Computed values

LDA predicts that Cs2ZnSnTe2Se2 in C2 has a hole mass (harmonic mean over directions) of 0.496 m_e, a shear modulus (Hill average) of 11.52 GPa, a Young's modulus (Hill average) of 29.76 GPa, a highest zone-centre vibration of the computed cell of 226.6 cm⁻¹, an energy of mixing from Cs2ZnSnTe4 and Cs2ZnSnSe4 in the I-42m structure of 16.20 meV/atom and a Poisson's ratio (Hill average) of 0.292.
r2SCAN gives lithium tantalum niobium oxide (LiTaNb2O8) in P-1 (remark: doubtful) a hole mass (harmonic mean over directions) of 2.295 m_e.
LDA gives magnesium scandium gallium selenide (MgScGaSe4) in P222 a hole mass (harmonic mean over directions) of 1.423 m_e, a shear modulus (Hill average) of 10.20 GPa, a Young's modulus (Hill average) of 27.94 GPa, a highest zone-centre vibration of the computed cell of 305.5 cm⁻¹, a Poisson's ratio (Hill average) of 0.370 and a longitudinal speed of sound in a polycrystal of 3.438 km/s.
r2SCAN gives Al3PAs2 in Imm2 a hole mass (harmonic mean over directions) of 0.343 m_e.
r²SCAN+D3(BJ) gives scandium indium gallium oxide (ScIn3Ga4O12) in C2/m (remark: doubtful) a hole mass (harmonic mean over directions) of 3.234 m_e.
r2SCAN gives RaMgPH in P3m1 a hole mass (harmonic mean over directions) of 0.848 m_e.
PBEsol gives half-Heusler ZrPdGe in F-43m a hole mass (harmonic mean over directions) of 0.522 m_e, a shear modulus (Hill average) of 59.09 GPa, a Young's modulus (Hill average) of 156.0 GPa, an elastic constant C11 of 199.8 GPa and an elastic constant C12 of 116.7 GPa.
TASK gives AlGeO3 in P-31m a hole mass (harmonic mean over directions) of 0.716 m_e.
r²SCAN+rVV10 predicts that a sheet of C3NH5Br in P-1 (2 layers) has a hole mass (harmonic mean over directions) of 6.208 m_e.
LDA predicts that Li2CdSiS4 in I-4 (remark: doubtful) has a hole mass (harmonic mean over directions) of 1.357 m_e.
r²SCAN+rVV10 gives ScSbS3 in P2_1/m a hole mass (harmonic mean over directions) of 0.591 m_e.
r²SCAN+SOC predicts that barium tin telluride (Ba2SnTe3) in C2/c (remark: doubtful) has a hole mass (harmonic mean over directions) of 1.151 m_e.
r2SCAN gives Sc4SiGeO10 in I-4m2 a hole mass (harmonic mean over directions) of 1.988 m_e, a shear modulus (Hill average) of 87.52 GPa, a Young's modulus (Hill average) of 224.2 GPa, an energy of mixing from Sc2SiO5 and Sc2GeO5 in the I41/amd structure of 3.361 meV/atom, a Poisson's ratio (Hill average) of 0.281 and a longitudinal speed of sound in a polycrystal of 8.988 km/s.
r2SCAN predicts that Au2HgSiSTeSe2 in Cm (remark: doubtful: it relaxed to a cell whose proportions differ from the given one's by over 8%) has a hole mass (harmonic mean over directions) of 0.493 m_e and an energy of mixing from Au2HgSiSSe3 and Au2HgSiSTe3 in the Cm structure of 4.111 meV/atom.
LDA predicts that a sheet of PbGe2Br6 in C2/m (2 layers) (remark: doubtful) has a hole mass (harmonic mean over directions) of 1.903 m_e.
rev-vdW-DF2 gives H2InCl5 in P1 a hole mass (harmonic mean over directions) of 1.750 m_e.
r²SCAN+D3(BJ) gives a two-dimensional crystal of Tl2O2ClBr in Pmm2 (1L nanosheet) (remark: doubtful) a hole mass (harmonic mean over directions) of 0.747 m_e.
r2SCAN gives Cs2PtCl2Br2 in Pmm2 (remark: doubtful) a hole mass (harmonic mean over directions) of 4.882 m_e.
r2SCAN gives CdZn3Se2Te2 in Cm a hole mass (harmonic mean over directions) of 0.282 m_e.
r²SCAN+D3(BJ) predicts that a two-dimensional crystal of chromium sulfide (CrS2) in R3m (4L) has a hole mass (harmonic mean over directions) of 1.692 m_e.
r2SCAN gives Ba2Sr2PbGeS8 in Pm a hole mass (harmonic mean over directions) of 0.556 m_e and a median energy of the optical transitions of 6.322 eV.
r2SCAN gives AuBS2 in P2_1 a hole mass (harmonic mean over directions) of 0.674 m_e, a shear modulus (Hill average) of 31.95 GPa, a Young's modulus (Hill average) of 80.27 GPa, a Poisson's ratio (Hill average) of 0.256, a longitudinal speed of sound in a polycrystal of 3.958 km/s and a transverse speed of sound in a polycrystal of 2.266 km/s.
r2SCAN predicts that cesium gold sulfide (CsAuS2) in P4/mbm has a hole mass (harmonic mean over directions) of 1.174 m_e, a shear modulus (Hill average) of 13.24 GPa, a Young's modulus (Hill average) of 34.05 GPa, an elastic constant C11 of 33.51 GPa, an elastic constant C12 of 15.72 GPa and an elastic constant C13 of 12.49 GPa.
r2SCAN gives In2Ga2Al2P3Sb2As in P1 (remark: doubtful: the gap is so narrow that the bands may be inverted) a hole mass (harmonic mean over directions) of 0.192 m_e.